DFT results

## Pt₈Fe₂Nb in C2/m
r²SCAN results
saturation magnetization: 0.57 T
degree of spin polarisation at the Fermi energy: -2 %

## Hf2Zn3Ga3 in Pmmm
r²SCAN results
DOS at EF: 0.24 per eV per atom

## La4Ga3Ge in Pmm2
r²SCAN results
average net Bader charge per La atom: 1.25 e
average net Bader charge per Ga atom: -1.18 e
average net Bader charge per Ge atom: -1.47 e

## ZrBa₄As₄ in P4₂/nmc
r2SCAN+rVV10 shifted to the HSE06 gap results
ordinary refractive index at 589 nm: 3.51
real part of the refractive index for E ∥ c at 589 nm: 3.70

## Ga₁₆Pd₇Zr₆ in Fm-3m
r²SCAN results
perceptual lightness L*: 80
CIE 1976 a* coordinate: -2
b*: 3
C* (CIELAB color): 3

## NiPtO4 in Cmmm
r2SCAN+U results
ΔHf: -0.74 eV atom⁻¹

## Sr2PdPt3Sn4 in P-4m2
r²SCAN results
Sr 4d PDOS at EF (states/eV/Sr atom): 0.42
Pd 4d PDOS at EF (states/eV/Pd atom): 0.25
Pt 5d PDOS at EF (states/eV/Pt atom): 0.25
Sn 5s PDOS at EF (states/eV/Sn atom): 0.043
Sn 5p PDOS at EF (states/eV/Sn atom): 0.46

## Ta4Nb3Au in Pmmm
r²SCAN results
DOS at EF: 0.85 per eV per atom